First-principles data

Crystal  Case  Method  Remark  Result
SiF4 adsorbed on Si(100)-(2×1), with one NH2 and one H on each dimer, and every NH2 on the same side of the row  coverage 0.85 per nm², intact  r²SCAN+rVV10  -  deformation energy of the surface 0.26 eV; deformation energy of the adsorbate 1.32 eV; interaction energy of the deformed adsorbate and surface -2.24 eV; nonlocal dispersion term of the adsorption energy -0.25 eV; zero-point energy change on adsorption 0.02 eV; highest harmonic wavenumber of the adsorbate 944 cm-1
C2H6 adsorbed on TiN(111), with a full layer of NH in the places of the next N  coverage 1.08 per nm², intact  r²SCAN+rVV10  an idealized termination  deformation energy of the surface 0.00 eV; deformation energy of the adsorbate 0.00 eV; interaction energy of the deformed adsorbate and surface -0.23 eV; nonlocal dispersion term of the adsorption energy -0.17 eV
iPrOH adsorbed on amorphous SiO2 with 4.1 Si-CH3 per nm²  associative (non-dissociative) adsorption at 0.69 nm⁻²  r²SCAN+rVV10  one small patch, and a learned potential made the glass  deformation energy of the surface 0.02 eV; deformation energy of the adsorbate 0.00 eV; interaction energy of the deformed adsorbate and surface -0.54 eV; nonlocal dispersion term of the adsorption energy -0.31 eV
(1,3-cyclohexadiene)(methylcyclopentadienyl)iridium adsorbed on bare Ir(111)  coverage 0.98 per nm², intact  r²SCAN+rVV10  partly dissociated, with a bond stretched by over 18%  deformation energy of the surface 0.70 eV; deformation energy of the adsorbate 5.33 eV; interaction energy of the deformed adsorbate and surface -8.62 eV; nonlocal dispersion term of the adsorption energy -1.33 eV
RuCp2 adsorbed on bare rutile TiO2(110)  associative (non-dissociative) adsorption at 0.87 nm⁻²  r²SCAN+rVV10  -  deformation energy of the surface 0.09 eV; deformation energy of the adsorbate 0.02 eV; interaction energy of the deformed adsorbate and surface -0.99 eV; nonlocal dispersion term of the adsorption energy -0.50 eV
Pt(MeCp)Me3 adsorbed on hydroxylated bixbyite Y2O3(111), with 3.1 bridging OH per nm²  associative (non-dissociative) adsorption at 0.52 nm⁻²  r²SCAN+rVV10  -  deformation energy of the surface 0.04 eV; deformation energy of the adsorbate 0.02 eV; interaction energy of the deformed adsorbate and surface -1.03 eV; nonlocal dispersion term of the adsorption energy -0.53 eV
C<sub>2</sub>H<sub>6</sub> on H-covered Ru(0001) (θ_H = 1 ML, fcc hollows)  associative (non-dissociative) adsorption at 0.99 nm⁻²  r²SCAN+rVV10  -  deformation energy of the surface 0.00 eV; deformation energy of the adsorbate 0.00 eV; interaction energy of the deformed adsorbate and surface -0.23 eV; nonlocal dispersion term of the adsorption energy -0.18 eV
C5H5N adsorbed on clean W(110)  associative (non-dissociative) adsorption at 0.88 nm⁻²  r²SCAN+rVV10  -  deformation energy of the surface 0.31 eV; deformation energy of the adsorbate 1.78 eV; interaction energy of the deformed adsorbate and surface -5.43 eV; nonlocal dispersion term of the adsorption energy -0.67 eV